| Crystal | Case | Method | Remark | Initial-state ΔBE(O 1s) vs. the O mean in the defect-free film [eV] | Initial-state contribution to the O 1s binding energy shift, referenced to the same atom with no defect present [eV] |
|---|---|---|---|---|---|
| low-density amorphous InGaZnO4 (4.75 g/cm³) | O atom (bonded to 1 Ga and 2 Zn; 2.43 Å from the defect) at interstitial H (charge +1; as a hydroxyl; nearest metals Ga at 2.6 Å, In at 2.8 Å, Ga at 2.9 Å, Zn at 3.0 Å and Zn at 3.4 Å) | r²SCAN | not checked against measurements; a learned potential made the glass; without the cell's charged background, about 0.2 eV higher per unit of positive charge; with the core hole its sign may differ | -0.10 | 0.22 |